Calculated properties

When Fe3 Li4 Na9 O27 Ti5 Zr3 [P3, trigonal] is calculated with r²SCAN, the shear modulus is 52 GPa and the Young's modulus is 133 GPa.

We ran r²SCAN on Cd2 N3 Ti4 [P-3m1, trigonal] and found that its shear modulus is 79.6 GPa and its Young's modulus is 204 GPa.

When Co9 Cu3 O16 [Cm, monoclinic] is calculated with r2SCAN+U, the shear modulus is 87 GPa and the Young's modulus is 230 GPa.

When Mo3 O10 Pa1 [P6mm, hexagonal] is calculated with r2SCAN+U, the shear modulus is 65 GPa and the Young's modulus is 171 GPa.

We ran r²SCAN on ordered Ta0.5Nb0.5C [P63/mmc, hexagonal] and found that its shear modulus is 210 GPa and its Young's modulus is 519 GPa.

When F4 Mo3 O4 [P3m1, trigonal] is calculated with r2SCAN+rVV10, the shear modulus is 28 GPa and the Young's modulus is 71 GPa.

We ran GGA-PBEsol on B2 Be1 O4 [R-3, rhombohedral] and found that its shear modulus is 161 GPa and its Young's modulus is 400 GPa.

When silica [C2/m, monoclinic] (no spin) is calculated with r2SCAN+rVV10, the shear modulus is 27.3 GPa and the Young's modulus is 64.6 GPa. Experimentally, SiO2 (amorphous) has a Young's modulus of 73 GPa (bulk). Experimentally, SiO2 (amorphous, vitreous) has a shear modulus of 31 GPa (298 K).

We ran r²SCAN on Zr2TiO6 [C2/c] and found that its shear modulus is 43 GPa and its Young's modulus is 120 GPa.

We ran r2SCAN+rVV10 on delafossite CuRhO2 and found that its shear modulus is 47.2 GPa and its Young's modulus is 131 GPa.

When Cu1 S3 Sr1 Ti1 [Cmcm, orthorhombic] is calculated with r²SCAN, the shear modulus is 39 GPa and the Young's modulus is 100 GPa.

We ran r²SCAN on C1 Mn3 Ta3 [P4/mmm, tetragonal] and found that its shear modulus is 81 GPa and its Young's modulus is 206 GPa.